First-principles data

1. near-interface Si dangling bond (back bonds: 2 Si, 1 O) in HfO2 on Si(001), 0.4 Å into the Si from interface 1, the upper (001) face of Si against HfO2, total charge 0, reaction: Si-H + H′2 → Si-H′ + HH′: r2SCAN + harmonic transition-state theory (remark: one path at one site in one model; the products have a lower arrangement; only H's modes are counted; no tunnelling; the same calculation in HSE06 missed its lab check) kH/kD for the reverse reaction at 125 °C 2.4, kH/kD for the reverse reaction at 400 °C 2.1
2. cristobalite-like GeSe2 (space group I-42d), Pd on Ge's site, with the pure elements as reservoirs: HSE06 (remark: a hybrid suits this metal reservoir poorly; not checked against measurements) charge-state -3 formation energy (EF at the VB maximum) 6.83 eV
3. hexagonal InP (space group #186), wurtzite, (0001)[2-1-10] shear, all other stress components relaxed: r²SCAN energy increase ΔE relative to the unsheared crystal at 21% shear strain 92.8 meV/atom, energy increase ΔE relative to the unsheared crystal at 24.5% shear strain 122.6 meV/atom, energy increase ΔE relative to the unsheared crystal at 28% shear strain 154.7 meV/atom, energy increase ΔE relative to the unsheared crystal at 31.5% shear strain 188.0 meV/atom, energy increase ΔE relative to the unsheared crystal at 33.2% shear strain 204.5 meV/atom, energy increase ΔE relative to the unsheared crystal at 35% shear strain 220.6 meV/atom
4. amorphous Ga-Zn mixed oxide with a molar Ga-to-Zn ratio of 1:5, O atom (bonded to 3 Zn; to 1 Ga and 3 Zn without the defect; 3.71 Å from the defect) at interstitial H (charge +1; as a hydroxyl; nearest metals Zn at 2.6 Å, Zn at 2.6 Å, Zn at 2.7 Å, Zn at 3.1 Å and Ga at 3.4 Å): r²SCAN (remark: such values missed their lab check; a learned potential made the glass; includes a lasting rearrangement of the glass) NQCC C_Q for ¹⁷O 4.93 MHz, quadrupolar asymmetry parameter ηQ 0.67
5. amorphous In-Ga mixed oxide with a molar In-to-Ga ratio of 1:5, O atom (bonded to 2 In and 2 Ga at 1.93 to 2.24 Å), non-defective cell, melt-quench realization 8: LAK on r2SCAN geometries (remark: such values missed their lab check; a learned potential made the glass) NQCC C_Q for ¹⁷O -1.94 MHz
6. amorphous GeS2 network, reaction S-S + HCl → S-Cl + H-S of one molecule with one S-S bond, at one 2.06 Å bond picked for a low transition state, with the attacked S bonded to 1 S and 1 Ge, and the leaving S to 2 S at an angle of 107° to the bond: r2SCAN on r2SCAN+rVV10 geometries (remark: not checked against measurements; a learned potential made the glass) pre-reactive complex energy relative to the separated reactants (free molecule and empty glass) 0.10 eV
7. cubic Y2O3, Cl substituting for O, charge 0, spin 1/2, about C1 symmetry, nucleus: Y with 6 O at 2.24 to 2.38 Å, 3.65 Å from the atom with the most spin: HSE06 (remark: hardly checked against measurements for such a metal; the orbital term is left out, and may be large; the isotropic part lacks core polarization) ⁸⁹Y isotropic hyperfine coupling constant -15.8 MHz, Y-89 axial HFCC b (A∥ = a_iso + 2b) -2.49 MHz
8. reaction Al(N(CH3)2)2(CH3)* → Al(N(CH3)2)(CH3)* + N(CH3)2* on Al-terminated D023-ZrAl3(110): r2SCAN+rVV10//rev-vdW-DF2 (remark: this method puts whole depositions too far uphill) reaction energy relative to isolated adsorbed species, without coadsorbate interactions -0.34 eV
9. bare β-Si3N4 (0001) surface, F atom (in C2F3; bonded to C; F-C 1.31 Å) of reacted hexafluorobutadiene (split into C2F3 (on N and Si), C2F2 (on N and Si) and F (on Si)), θ = 0.67 nm⁻²: r2SCAN ΔSCF on r2SCAN+rVV10 geometries (remark: not checked against measurements; the surface is metastable, as it has a lower form; other products may be lower; less sure, as electrons probably drifted into a level that the hole pulls down) F 1s core-level shift vs. gas-phase C4F6 (F bonded to C, F–C bond length 1.35 Å) -0.14 eV, final-state (screening) part of the F 1s shift (relative to F bonded to C in gaseous C4F6, F-C 1.35 Å) -1.97 eV
10. SiGe (F-43m) with Mg on 3.12% of the Ge sites (7.3×10²⁰ cm⁻³), ordered alloy, periodic array of neutral dopants, at the undoped r2SCAN lattice, no spin-orbit coupling: LAK on r2SCAN geometries (remark: not checked against measurements; its carriers are neither clearly free nor bound; the valence band edge is ill-defined) doping-induced valence-band-edge shift ΔEv for the lowest split component (minority spin) -0.454 eV, spectral weight of the lowest VBM-derived level (minority spin) 34 %, change in energy with doping of the next-to-lowest level split from the top of the valence band, for minority spin 0.405 eV, spectral weight of the second-lowest-energy component of the split valence band maximum in the minority-spin channel 63 %
11. extra yttrium atom in phosphosilicate glass with a 1:8 P-to-Si ratio, charge state q = +3, lowest-energy site per supercell, averaged over supercells: r²SCAN (remark: this method missed its lab check; the glass is a bond-switching model) minimum interatomic distance to Y 2.13 Å
12. fluorinated anatase TiO2(101) carrying 10.3 F/nm², reaction Ti* + F* + HI(g) → TiI* + HF(g) at a top Ti atom (originally bonded to 4 O and 2 F), 1.16 nm² slab cell: ωB97M-V//r2SCAN+rVV10 (remark: not checked against measurements) ΔE_uptake of the ligand 0.32 eV
13. amorphous Ga-Zn oxide (Ga:Zn = 1:1), O atom (bonded to 1 Ga and 2 Zn; 3.13 Å from the defect) at interstitial H (charge -1; as H on metal; nearest metals Zn at 1.7 Å, Zn at 1.7 Å, Ga at 2.6 Å, Ga at 3.0 Å and Zn at 3.4 Å): r²SCAN (remark: not checked against measurements; a learned potential made the glass; the structure isn't a minimum in HSE06; usually not the lowest form at this charge; without the cell's charged background, about 0.2 eV higher per unit of positive charge; with the core hole its sign may differ) initial-state oxygen 1s core-electron binding energy minus its mean value in the film without defects -0.35 eV, O 1s BE shift (initial state only, same atom, defective minus pristine) 0.02 eV
14. HfO2:(Ca,Ta) in the polar Pca2₁ phase, on 6.25% and 12.5% of cation sites respectively, zero stress, one Hf26Ta4Ca2O64 special quasirandom structure (SQS): r2SCAN+rVV10 Bader charge of Ta (average) 3.04 e, Bader charge of Hf (average) 2.73 e, Bader charge of Ca (average) 1.58 e, Bader charge of O (average) -1.35 e
15. TiSi2 (space group Cmcm), S migration by the interstitial mechanism, on the way S takes a site of Si and pushes that atom out: r²SCAN (remark: not checked against measurements; an unconverged hop may be higher) classical (010) in-plane migration barrier (no ZPE) 0.84 eV, migration energy Em within the (010) plane including zero-point energy 0.81 eV
16. wurtzite AlN, K substituting for Al, charge -2, atom: N with 3 Al at 1.79 to 1.80 Å and 1 K at 2.37 Å, 2.4 Å from the defect: r2SCAN ΔSCF (remark: such values missed their lab check) ΔEB(N 1s) relative to the perfect crystal -2.44 eV, initial-state contribution to the N 1s core-level shift relative to the perfect crystal -2.42 eV, final-state contribution to the N 1s core-level shift relative to the perfect crystal -0.02 eV
17. gaseous Ir(iPr-amd)(C2H4), name: (N,N'-diisopropylacetamidinato)(ethylene)iridium: G0W0@ωB97X-D3(BJ)//ωB97X-D3(BJ) (remark: not checked against measurements) binding energy of the occupied level numbered 19 from the HOMO, degenerate sets counted once 16.8 eV, binding energy of the occupied level numbered 20 from the HOMO, degenerate sets counted once 17.5 eV, binding energy of the occupied level numbered 21 from the HOMO, degenerate sets counted once 18.7 eV, binding energy of the occupied level numbered 22 from the HOMO, degenerate sets counted once 18.8 eV, binding energy of the occupied level numbered 23 from the HOMO, degenerate sets counted once 20.2 eV, binding energy of the occupied level numbered 24 from the HOMO, degenerate sets counted once 22.3 eV
18. amorphous SiO2 surface at a coverage of 4.1 OH per nm², O atom (in C8H20HfO4; bonded to C and Hf; one of 3 alike) of reacted Hf(OEt)4 (split into C6H15HfO3 (on O) and C2H5O (on Si)), θ = 0.34 nm⁻²: PBEsol ΔSCF on r2SCAN+rVV10 geometries (remark: not checked against measurements; one small patch, and a learned potential made the glass; the surface is metastable, as it has a lower form; other products may be lower) core-level O 1s binding-energy shift (relative to O bonded to C and Hf in gaseous Hf(OEt)4, a mean over 4 such atoms) -0.33 eV
19. amorphous indium gallium zinc oxide with an atomic ratio of In:Ga:Zn = 3:2:1, O atom (bonded to 3 In and 1 Ga; 3.96 Å from the defect) at an O vacancy holding one H (charge -1; as H on metal; the missing O was bonded to 3 In; nearest metals In at 1.9 Å, In at 2.0 Å, In at 2.4 Å, In at 3.0 Å and Ga at 3.5 Å): r²SCAN (remark: not checked against measurements; a learned potential made the glass; metals trap two of the electrons, and in HSE06 such forms are almost never as stable as charge +1; without the cell's charged background, about 0.2 eV higher per unit of positive charge; with the core hole its sign may differ) initial-state oxygen 1s core-electron binding energy minus its mean value in the film without defects -0.09 eV, O 1s BE shift (initial state only, same atom, defective minus pristine) 0.02 eV
20. TiO2-terminated tetragonal SrTiO3(001), initially bare, with 0.8 O per nm² each replaced by 2 F, 1.21 nm² slab cell: RPBE//r2SCAN+rVV10 vacuum level offset between the modified and unmodified surfaces (modified minus unmodified), referenced to the bulk-like region of the slab 0.41 eV
21. amorphous HfO2 on an amorphous In2O3 substrate, added N atom (bonded to 1 In at 2.07 Å and 3 Hf at 2.12 to 2.23 Å; 1.6 Å into the amorphous HfO2 from the interface) at an O vacancy with 2 N in place of 2 O beside it (charge +6; 1.3 Å into the amorphous In2O3 from the interface) in a stack: r2SCAN ΔSCF on HSE06 geometries (remark: atoms' shifts narrowly missed their lab check; one small model of the interface; includes a wider rearrangement of the stack; an unsure alignment; atoms move off their sites) XPS binding energy of N 1s from the valence-band edge of amorphous In2O3, with single-line calibration to experiment 394.58 eV
22. inward diffusion of O at the Al/Ru-terminated RuAl(110) surface, the most weakly bound atom of an adsorbed layer of 5.3 O atoms/nm² (4 per cell), with the others left on the surface, from its most stable site up to 2.15 Å deep to that 2.15 to 4.3 Å deep: r2SCAN+rVV10 on rescaled rev-vdW-DF2 geometries (remark: not checked against measurements; the slab may have a lower magnetic state) zero-point-exclusive overall barrier height 1.93 eV
23. ferroelectric Pca2_1 HfO2(001) film sandwiched between Mo(110) electrodes under short-circuit conditions, 8 cation planes thick, bcc Mo strained to fit the film, abrupt single-domain model, polarization counted from cubic fluorite, with 1/2 O removed and 1/2 N added for each outermost cation at its top interface, polarized away from the top interface, planes counted from the interface that the polarization points away from: r2SCAN+rVV10 (remark: not checked against measurements) average atoms-in-molecules (AIM) charge per cation in cation layer 7 2.65 e, average atoms-in-molecules (AIM) charge per cation in cation layer 8 2.30 e
24. model structure 3 for the SiO2-on-Si(001) system, added N atom (bonded to 2 H at 1.00 to 1.01 Å and 1 Si at 1.71 Å; 0.2 Å into the amorphous SiO2 from the interface) at a Si dangling bond (backed by three Si, a centre of the Pb family) with added NH2 (charge 0; 0.1 Å into the amorphous SiO2 from the interface) in a stack: HSE06 (remark: one small model of the interface) ground-state IAO charge of N -0.92 e
25. reaction MoO2(acac)2* → MoO2(CH3C(O)CHC(CH2)O)(acac)* + H* on Mo(321) precovered with 9.0 NH per nm², 1.67 nm² cell, acac: acetylacetonate: RPBE//rev-vdW-DF2 (remark: the layer rearranges into a higher form than its reference, and a lower one may exist; the search may have missed a lower arrangement of the layer; the clean surface was searched harder than the layer; it binds differently on the clean surface) ΔETS relative to the clean surface (gas-phase reference for both) 2.91 eV
26. interstitial H in amorphous In-Sn-Zn oxide (In:Sn:Zn = 1:1:1), charge -1, as a hydroxyl whose O is bonded to Sn at 2.08 Å, Sn at 2.09 Å, with the next O 1.63 Å from H: r²SCAN (remark: a learned potential made the glass; this method's wavenumbers just missed their lab check) harmonic O–H stretch wavenumber 2780 1/cm, O-H bond length 1.013 Å, net atomic charge of H from Bader analysis 0.62 e
27. OH-terminated amorphous InGaZnO4 (6.9 OH nm⁻²), band of the bend of OH bonded to In and Zn (the higher in wavenumber of 2 such; one mode per cell) at the reacting site before the step O-H* + O-SiH2(NHtBu)* → (O)2SiH2* + tBuNH2 (earlier: SiH2(NHtBu)2 binds at O-H and loses NHtBu as tBuNH2), 1.2 nm² per periodic cell: PBEsol (remark: not checked against measurements; one small patch, and a learned potential made the glass; rough, from few k-points) total in-plane IR intensity per cell (both components added) 75 km/mol
28. hexagonal BN, complex of a N vacancy and Mg substituting for B, at the measured lattice, charge -1, spin 1/2, about Cs symmetry, nucleus: N with 3 B at 1.47 Å and 1 Mg at 2.34 Å, 4.09 Å from the atom with the most spin: PBEsol on HSE06 geometries isotropic ¹⁴N hfcc 3.59 MHz, dipolar hyperfine coupling T of ¹⁴N (A∥ = A_iso + 2T) 0.57 MHz, ¹⁴N quadrupole coupling constant e²qQ/h 0.18 MHz, integrated spin magnetization in the atom's Voronoi volume 0.011 electrons
29. hexagonal La2O3, Co substituting for La, charge +3, spin 5/2, about Cs symmetry, nucleus: Co with 4 O at 1.79 to 1.83 Å, part of the defect and with the most spin: PBEsol on HSE06 geometries (remark: not checked against measurements; a lower, rearranged state exists; not a gapped ground state in this method) CQ(⁵⁹Co) 49.7 MHz
30. reaction Rh(cod)(Cp)* → Rh(Cp)* + cod* on Rh(111) precovered with 1.3 (Cp) per nm², 1.57 nm² cell, cod: 1,5-cyclooctadiene: RPBE//rev-vdW-DF2 (remark: DFT didn't follow the whole path; the reactant is unbound in this method, so this means little) intrinsic activation energy of the surface step, from the adsorbed reactant 2.00 eV
31. cleavage of the Si-N bond in Si(NH2)(OH)2-NHSiH3 (Si3N4 cluster model) by aqueous HF in the presence of H3PO4, 1 M pre-complexed etchant, +3 explicit H2O, associative route: LC-ωPBE-D3(BJ)/SMD//B3LYP-D4 (remark: this method missed its lab check) G_rel of the reactant complex (RC) at 25 °C, with the infinitely separated reactants set to zero -13.7 kJ/mol, free energy of the Si–O bond-forming transition state TS1 relative to the isolated reactants at 25 °C 7.5 kJ/mol, ΔG of the first intermediate (adduct) vs. separated reactants at 25 °C -19.3 kJ/mol, Gibbs free energy of the second transition state (H transfer) relative to the separated reactants at 25 °C -13.8 kJ/mol, ΔG(IM2) relative to isolated reactants (adduct, T = 25 °C) -46.7 kJ/mol, third transition-state free energy at 25 °C for silicon–fluorine bond formation with hydrogen transfer, referenced to infinitely separated reactants -10.4 kJ/mol
32. interstitial carbon close to the interface of SiO2 with the (1-100) face of 4H-SiC, 0.9 Å into the 4H-SiC from interface 1, bonded to 3 C at charge +2, bonded to 3 C + 1 Si at charge -2: HSE06 (remark: one site in one model; includes a wider rearrangement of the stack; the defect moves or rebonds away from this site; this method missed its lab check) Hubbard U of the defect level, U_eff, with q = +1 as the middle charge state 1.04 eV, Hubbard U of the defect level, U_eff, with q = 0 as the middle charge state 1.35 eV, Hubbard U of the defect level, U_eff, with q = -1 as the middle charge state 0.49 eV